At the r2SCAN level, a substitutional Er atom in Si (charge +1, Er relaxed off the site) (remark: rough, as its electronic state depends on the k-points; sensitive to a small gap between the defect's levels) shows a stretching force constant between Er and Si (the 2 nearest Si among the neighbors of Er and of its starting site) of 6.6 eV/Å² and a stretching force constant between Er and Si (the 3rd to 4th nearest Si among the neighbors of Er and of its starting site) of 5.1 eV/Å².